HSE06 run on Ca3Mg (space group P63/mmc) finished: average DOS within approximately ±0.4 eV of the Fermi level = 0.842 states/eV per atom
DD-r2SCANH+SOC run on Ag2Cs3Cl2Br3 (space group I4/mmm), +1% uniaxial strain along [110] finished: calculated lowest direct bandgap = 5.657 eV
WC run on MgCd2HgO4 (space group Cmmm) finished: Debye temperature from elastic constants = 317.4 K
SevenNet-l3i5 (machine-learned potential) run on Au3Ag2 (space group C2/m), +2.4% biaxial strain in the (001) plane, other dimensions held (remark: without LO-TO splitting) finished: top zone-centre optical mode = 116 cm⁻¹